r2SCAN ΔSCF on r2SCAN+rVV10 geometries gives a surface Mg atom (bonded to 5 O, and to F of the adsorbate; 0.2 Å above the adsorbate-free surface's top heavy atom) beside reacted HF (split into F (on Mg) and H (on O)) on clean MgO(100) slab (surface concentration Γ = 0.71 nm⁻²) (remark: its lab check passed, but had no case like this; other products may be lower) a Mg 2p3/2 chemical shift referenced to the substrate's own Mg 2p3/2 line of 0.61 eV, a Mg 2p3/2 XPS shift due to initial-state effects, measured from the substrate's own peak of 0.23 eV and a final-state relaxation term in BE(Mg 2p3/2) − BE(substrate Mg 2p3/2) of 0.38 eV.